Simulation summary

Calculations on TaNbCrMn in F-43m with r2SCAN yield an absolute value of the spin moment μ$_{S}$ at the Ta site (SOC included) of 0.21 μB, an absolute value of the spin moment μ$_{S}$ at the Nb site (SOC included) of 0.26 μB, an absolute value of the spin moment μ$_{S}$ at the Cr site (SOC included) of 0.70 μB, an absolute value of the spin moment μ$_{S}$ at the Mn site (SOC included) of 0.67 μB and a net spin magnetic moment including spin–orbit interaction of 0.70 μB per formula unit. With r2SCAN, we obtain for PtRh$_{7}$Cr$_{4}$ in P$\bar{1}$ an absolute value of the spin moment μ$_{S}$ at the Cr site (SOC included) of 2.78 μB. Calculations on CoPt5Zn4 in P4/mmm with r2SCAN yield an absolute value of the spin moment μ$_{S}$ at the Co site (SOC included) of 2.23 μB and a net spin magnetic moment including spin–orbit interaction of 2.50 μB per formula unit. With r2SCAN, we obtain for Pt$_{5}$Ni$_{7}$ in P1 an absolute value of the spin moment μ$_{S}$ at the Ni site (SOC included) of 0.93 μB, an absolute value of the spin moment μ$_{S}$ at the Pt site (SOC included) of 0.31 μB and a net spin magnetic moment including spin–orbit interaction of 7.50 μB per formula unit. With r2SCAN, we obtain for PdTlNaF$_{6}$ in P4$_{2}$nm an absolute value of the spin moment μ$_{S}$ at the Pd site (SOC included) of 1.41 μB. With r²SCAN+U+rVV10, we obtain for CoTl$_{2}$Br$_{4}$ in P2$_{1}$/m an absolute value of the spin moment μ$_{S}$ at the Co site (SOC included) of 2.57 μB. Calculations on Sr2Fe3Sb(PO4)6 in R3 with r²SCAN+U yield an absolute value of the spin moment μ$_{S}$ at the Fe site (SOC included) of 4.06 μB and a net spin magnetic moment including spin–orbit interaction of 5.00 μB per formula unit. With r²SCAN+U, we obtain for NiBiAtO$_{6}$ in P$\bar{3}$1c an absolute value of the spin moment μ$_{S}$ at the Ni site (SOC included) of 1.68 μB. With r2SCAN, we obtain for AlIn$_{2}$Pt$_{2}$PdTi$_{3}$ in Amm2 an absolute value of the spin moment μ$_{S}$ at the Ti site (SOC included) of 0.56 μB. With r²SCAN+U+rVV10, we obtain for ScCuTlBr$_{6}$ in C2 an absolute value of the spin moment μ$_{S}$ at the Cu site (SOC included) of 0.47 μB. Calculations on IrAg$_{3}$I$_{2}$F$_{6}$ in C2/m with r2SCAN yield an absolute value of the spin moment μ$_{S}$ at the Ir site (SOC included) of 0.60 μB. With r2SCAN, we obtain for PaNiSrS$_{3}$ in Cmcm an absolute value of the spin moment μ$_{S}$ at the Pa site (SOC included) of 0.65 μB. Calculations on Cu$_{4}$Pt$_{15}$Mn in P4/mmm with r2SCAN yield an absolute value of the spin moment μ$_{S}$ at the Mn site (SOC included) of 4.04 μB. With r²SCAN+rVV10, we obtain for SnUS$_{3}$ in Pnma an absolute value of the spin moment μ$_{S}$ at the U site (SOC included) of 1.76 μB and a net spin magnetic moment including spin–orbit interaction of 1.88 μB per formula unit. Calculations on Bi$_{2}$GdO$_{4}$F in P4/mmm with r2SCAN yield an absolute value of the spin moment μ$_{S}$ at the Gd site (SOC included) of 6.85 μB. With r2SCAN, we obtain for YbPuSi2O7 in C2 an absolute value of the spin moment μ$_{S}$ at the Yb site (SOC included) of 0.54 μB and an absolute value of the spin moment μ$_{S}$ at the Pu site (SOC included) of 3.94 μB.